DFT results

Calculations on Mn2AlB2 MAB phase (-2.4% uniaxial deformation along [100]) with PET-OMat-S (machine-learned potential) yield an energy relative to the unstrained structure of 6.458 meV/atom and a uniaxial stress σ (positive in tension) of -9.546 GPa.
With DFT-PBEsol, we obtain for Al2 Ni1 Ru1 (Cmmm) (+2% uniaxial deformation along [100]) an atomic volume of 12.6 Å³ per atom.
Calculations on Ba1 O6 Sr1 Zr2 (Pmm2) (+1.2% uniaxial deformation along [001]) with DFT (LDA) (remark: doubtful) yield a hole effective mass (harmonic mean over directions) of 1.643 mₑ.
Calculations on Re1 S2 Se2 W1 (P3m1) with PBE+D3(BJ) yield a theoretical density of 8.949 g/cm^3, a mean nearest-neighbour distance of 2.443 Å, a cell length a of 3.186 Å, a lattice constant c of 12.50 Å and an avg. NN distance at the W site (6 neighbors) of 2.468 Å.